Calculated properties

the (110) ZrTiBi surface [No. 139] (top layer a half-occupied layer of Ti, then ZrBi) was studied in DFT (r2SCAN), where its sphere-integrated magnetisation of the outermost titanium atoms equals 1.32 Bohr magnetons. Within DFT (r2SCAN), the (100) Fe₅CoGe₆ surface [No. 10] (top layer a half-occupied layer of Fe, then FeGe₃) is found to have a sphere-integrated magnetisation of the outermost iron atoms of 2.77 Bohr magnetons.